Calculated properties

Calculations on Al5 In1 Sb6 (space group C222) with HSE06 yield a computed smallest direct gap of 1.773 eV.
Calculations on Ba1 Co2 Si2 (space group I4/mmm) with r2SCAN (remark: without LO-TO splitting) yield a highest zone-center phonon frequency of 404 cm⁻¹.
Calculations on alpha-PbO2-type SnO2 (space group Pbcn) (+5.4% shear strain between [010] and [100]) with r2SCAN (remark: without LO-TO splitting) yield a highest zone-center phonon frequency of 754 cm⁻¹. Experiment gives unstrained SnO2 (rutile, P42/mnm) a highest zone-centre phonon of 776 cm⁻¹ (B2g Raman).
With r2SCAN, we obtain for Co1 Ir2 Si6 (space group P-3m1) a resistivity from phonons at 300 K (in the basal plane) of 19.74 μΩ cm, a resistivity from phonons at 300 K (along c) of 45.52 μΩ cm, an electron-phonon coupling constant λ of 0.734 and an electrons' mean free path at 300 K of 5.361 nm.
Calculations on H-phase Ti2AlN (+1% (0001) biaxial strain, out-of-plane dimension fixed) with r2SCAN yield a mean distance to the nearest neighbour of 2.275 Å, a shortest distance from Al to its first shell of neighbours of 2.837 Å and a longest distance from Al to its first shell of neighbours of 3.007 Å.
With PBEsol, we obtain for Cs1 Cu4 Rb1 S8 V2 (space group Pm) (remark: doubtful) a mean electronic relative permittivity of 5.993 and a long-wavelength refractive index (mean over directions) of 2.448.
With LDA, we obtain for Mo1 S3 Se1 V1 (space group P3m1) a net magnetic moment of 0.00 μB per atom.
Calculations on YAl3O6 (space group R3) with PBEsol (remark: without LO-TO splitting) yield a highest zone-center phonon frequency of 741 cm⁻¹.
With MACE-MPA-0 (machine-learned potential), we obtain for Au2 Ni1 Sn1 (space group P4/mmm) (remark: without LO-TO splitting) a highest zone-center phonon frequency of 140 cm⁻¹.
Calculations on Sc6Sn2SiTe3 (space group C2/m) (at 1 GPa) with r2SCAN yield a volume of 24.6 Å³ per atom.
With PET-MAD-S 1.6 (machine-learned potential), we obtain for Al1 In2 N1 Sb2 (space group P3m1) an elastic constant C44 of 21.45 GPa, a Poisson's ratio (Hill average) of 0.335, a longitudinal speed of sound in a polycrystal of 3.928 km/s, a transverse speed of sound in a polycrystal of 1.956 km/s and an elastic Debye temperature of 221.1 K.
Calculations on Au1 S2 Y1 (space group R-3m) with r2SCAN yield a computed band gap of 2.15 eV.
Calculations on In1 La1 Sc1 Zn1 (space group F-43m) with PBEsol yield a formation energy of -0.36 eV per atom.
With r2SCAN, we obtain for Cd1 O4 Zn3 (space group Amm2) (remark: without LO-TO splitting) a highest zone-center phonon frequency of 586 cm⁻¹.
Calculations on Al1 Ga4 N6 Sc1 (space group P3m1) with PBEsol yield a formation energy of -0.88 eV per atom.
With MACE-MPA-0 (machine-learned potential), we obtain for B8 AlP a lowest optical phonon at the zone centre (negative if imaginary) of 152.8 cm⁻¹.